[PBE] Pb2BeO3 [P321]: ρ = 5.49 g cm⁻³, signed distance to the hull of all other phases (positive above) = 67 meV/atom, cohesive energy E_c = 4.74 eV atom⁻¹
[r2SCAN] Ti6Si2B [P-62m]: ρ = 4.48 g cm⁻³, signed distance to the hull of all other phases (positive above) = -20 meV/atom, cohesive energy E_c = 5.54 eV atom⁻¹, DOS at E_F = 0.52 per eV per atom
[r2SCAN] RbCo2F7 [P4/mbm]: ρ = 3.96 g cm⁻³, signed distance to the hull of all other phases (positive above) = 27 meV/atom, cohesive energy E_c = 3.99 eV atom⁻¹
[r2SCAN+U] sodium ditungstate [Cm]: ρ = 5.82 g cm⁻³, signed distance to the hull of all other phases (positive above) = 37 meV/atom
[r2SCAN+U] barium iron niobate [Fm-3m]: ρ = 6.44 g cm⁻³, signed distance to the hull of all other phases (positive above) = -46 meV/atom
[PBE] MnFe2OsPt2 [P4/mmm]: ρ = 14.99 g cm⁻³, signed distance to the hull of all other phases (positive above) = 61 meV/atom, cohesive energy E_c = 5.71 eV atom⁻¹, DOS at E_F = 0.68 per eV per atom
[PBE] Na2SnTeO6 [R3]: ρ = 4.71 g cm⁻³, signed distance to the hull of all other phases (positive above) = -35 meV/atom, cohesive energy E_c = 4.15 eV atom⁻¹
[r2SCAN+rVV10] LiInI2 [I4/mcm]: ρ = 4.84 g cm⁻³, signed distance to the hull of all other phases (positive above) = 26 meV/atom, cohesive energy E_c = 2.71 eV atom⁻¹
[r2SCAN] nickel(III) phosphate [P3_121]: ρ = 3.32 g cm⁻³, signed distance to the hull of all other phases (positive above) = 115 meV/atom, cohesive energy E_c = 4.94 eV atom⁻¹
[r2SCAN] EuBe3Al2O7 [R3m]: ρ = 4.93 g cm⁻³, signed distance to the hull of all other phases (positive above) = 18 meV/atom, cohesive energy E_c = 6.25 eV atom⁻¹
[r2SCAN] Sc2CdGa [Fm-3m]: ρ = 5.60 g cm⁻³, cohesive energy E_c = 3.47 eV atom⁻¹, DOS at E_F = 0.714 per eV per atom
[PBE] ZrSiAs [P4/nmm]: ρ = 5.90 g cm⁻³, cohesive energy E_c = 5.34 eV atom⁻¹, DOS at E_F = 0.33 per eV per atom
[PBE] Gd2Co7-type La2Co7: ρ = 8.40 g cm⁻³, signed distance to the hull of all other phases (positive above) = 41 meV/atom, cohesive energy E_c = 4.86 eV atom⁻¹, DOS at E_F = 1.65 per eV per atom
[r2SCAN] KNaS [P-62m]: ρ = 2.08 g cm⁻³, signed distance to the hull of all other phases (positive above) = 37 meV/atom, cohesive energy E_c = 2.89 eV atom⁻¹
[PBEsol] BaV2P2 [I4/mmm]: ρ = 5.27 g cm⁻³, DOS at E_F = 0.63 per eV per atom
[r2SCAN] BaCoN [Pnma]: ρ = 5.60 g cm⁻³, signed distance to the hull of all other phases (positive above) = -55 meV/atom, cohesive energy E_c = 4.38 eV atom⁻¹, DOS at E_F = 0.28 per eV per atom